First-principles data

MgGeSbAs in I2₁2₁2₁ by DFT (PBEsol) -> formation energy referenced to the I4̄2d phases of MgGeAs₂ and MgGeSb₂ 18.94 meV/atom
NiCuSn6 in R-3 by DFT (r2SCAN) -> DOS within ~0.4 eV of EF 0.420 states/eV per atom
TaSn₂ in P3₁12 by DFT (PBEsol) -> DOS within ~0.4 eV of EF 0.426 states/eV per atom
Hf₅Bi₄ in I4/m by hybrid DFT (HSE06) -> DOS within ~0.4 eV of EF 0.751 states/eV per atom
(110) TaRu₂Fe surface in Fm3̄m, t_film = 6.5 Å by PBEsol+SOC -> net magnetization 0.89 μB/atom
La₂AsSe in Pmmn, germanium-on-arsenic substitution, 1/8 substitution by hybrid DFT (HSE06) -> energy of substitution 1.52 eV
GaAl₅P₂As₄ in P3m1, neutral antisite aluminum on the phosphorus sublattice (next to 4 Al), supercell size: 48 atoms, reference: pure elements by hybrid DFT (HSE06) (remark: doubtful: it includes the strain energy of another functional's geometry) -> energy of formation 4.42 eV
(010) SrNiF₄ surface in Cmc2₁, t_film = 7.2 Å by PBEsol+DMFT (remark: not the ground state) -> largest long-lived d-shell local moment in the paramagnetic state 1.930 μB, largest instantaneous d-shell magnetic moment 1.948 μB